First-principles data

[ωB97M-V//r2SCAN+rVV10] methylated amorphous SiO2 (a model of SiOCH), with 2.8 Si-CH3 and 1.4 OH per nm², reaction O-H* + Ru(tmm)(CO)3 → O-Ru(CO)3(tmm·H)* (Ru(tmm)(CO)3 = tricarbonyl(trimethylenemethane)ruthenium) at a full inhibitor layer of tris(dimethylamino)(methyl)silane (bound by SiMe(NMe2)3 + H* → SiC5H15N2* + C2H7N; 0.7 per nm²), 1.45 nm² cell (remark: not checked against measurements; one patch of a glass that a learned potential made; the slab may have a lower form): ETS − E(separated reactants) = 1.33 eV, activation barrier from the adsorbed state = 1.92 eV, TS energy on the inhibited surface relative to that on the uninhibited surface, each at its best site = 0.70 eV, ΔEr for forming the adsorbed products from the non-interacting reactants = 0.15 eV
[HSE06-D3//r2SCAN+rVV10] SiMe3(NHSiMe3) adsorbed on bare monoclinic HfO2(-111), coverage 0.76 per nm², reacted: split into SiC3H9 (on O) and SiC3H10N (on Hf), 1 Si-N bond opened (remark: not checked against measurements; other products may be lower): ΔE_ads, reactive, from the gas phase (exothermic < 0) = -2.68 eV
[scalar-relativistic MP2] neutral Na atom interacting with a neutral Sr atom in vacuum, lowest electronic state found, classical scattering by the repulsive part of the potential, by centre-of-mass energy (remark: not checked against measurements): momentum-transfer cross section at 100 eV = 3.51 Å², momentum-transfer cross section at 300 eV = 1.90 Å², momentum-transfer cross section at 1000 eV = 0.936 Å², momentum-transfer cross section at 3000 eV = 0.423 Å²
[r2SCAN on r2SCAN+rVV10 geometries] bare Ru(0001) surface, O atom (bonded to H and C) of intact adsorbed acetic acid, coverage 0.99 per nm²: Bader effective charge of oxygen in the ground state = -1.22 e, Bader charge of O with the core hole (hole charge included) = -0.78 e, number of electrons gained by the adsorbate on core-hole formation from Bader analysis, which overestimates the charge transfer = 0.64
[r2SCAN+rVV10] wurtzite AlN with B on 16.7% of the cation sites, (0001) film at 0% biaxial strain, one quasi-random Al40B8N48 cell (remark: this method missed its lab check): ε∞,⊥ = 4.34, ε∞ (E ∥ c) = 4.52
[RPBE ΔSCF on r2SCAN+rVV10 geometries] bare Cu(111) surface, surface Cu atom (bonded to H and 9 Cu, and to Si of the adsorbate; 0.1 Å above the adsorbate-free surface's top heavy atom; one of 2 alike) beside intact adsorbed SiH3Cl, coverage 1.14 per nm² (remark: its lab check passed, but had no case like this; at best metastable, as a reacted form is lower): EB(Cu 2p3/2) (EF = 0, calibrated to one experimental line) = 933.42 eV, ΔBE(Cu 2p3/2) vs. the substrate peak = 0.61 eV
[PBEsol on rescaled r2SCAN geometries (VASP)] Si [Fd-3m], As on Si's site at the intrinsic stacking fault on (111), charge +1, relative to its site in the bulk (remark: not checked against measurements; may be wrong, to judge by measurements): E_site at d = 0.4 Å from the fault center (hexagonal layer) = 0.002 eV, E_site at d = 2.8 Å from the fault center (hexagonal layer) = -0.006 eV
[RPBE] O solute at the Σ5(210)[001] STGB in bcc Mo, one solute atom per 0.89 nm² (remark: only its sign in r2SCAN was checked against measurements): ΔW_sep per solute atom (Rice-Wang), as-cleaved solute site, negative for embrittlement = -1.69 eV
[rev-vdW-DF2 on r2SCAN+rVV10 geometries] non-crystalline Si2N2O, reaction Si-O + H2 → Si-H + H-O of one molecule with one Si-O bond, mean over 3 typical bonds (remark: barely checked against measurements; a learned potential made the glass; probably about 0.2 eV too low, to judge by coupled cluster on molecules; at some sites the attacked bond doesn't fully break): ETS (vs. free gas + empty glass) = 2.91 eV, energy barrier relative to the most stable pre-reaction complex at the bond = 2.71 eV
[ωB97M-V//ωB97X-D3(BJ)] gaseous MoI5⁻, triplet, anion of: molybdenum pentaiodide (remark: the singlet is spin-contaminated, so the true gap is probably about twice this): E(singlet) − E(triplet) = 0.37 eV
[HSE06 on r2SCAN+rVV10 geometries] vacuum-separated ZrO2 (101) slab containing 8 cation planes and constructed from the non-centrosymmetric orthorhombic structure (space group Pca2_1), polar axis c, bare (remark: not checked against measurements; includes the effect of the field from its faces' net charge; it may have no barrier to the lower form; only metastable): slab energy in excess of the bulk crystal divided by the total area of both surfaces = 1.778 J/m^2, excess energy over the monoclinic bulk crystal (space group P21/c) = 577.1 meV per cation
[ωB97M(2)//PBE0-D3(BJ)] the gas-phase reaction SiI3OC(CH3)(CHC(CH3)(O)) → CH3CCC(CH3)O + SiI3OH (remark: the same calculation in ωB97M-V missed its lab check on main-group barriers): ΔH‡_298 (single step) = 308.2 kJ mol⁻¹